First-principles data

With DFT (r2SCAN), we obtain for CsPo2O6 (Fd-3m) a reflectance at 450 nm of 16 %, a reflectance at 550 nm of 11 %, a reflectance at 633 nm of 6 % and a reflectance at 650 nm of 5 %. Calculations on Co1 Mg1 Sc1 (No. 107) with DFT (r2SCAN) yield a reflectance at 450 nm of 46 %, a reflectance at 550 nm of 52 %, a reflectance at 633 nm of 50 % and a reflectance at 650 nm of 49 %.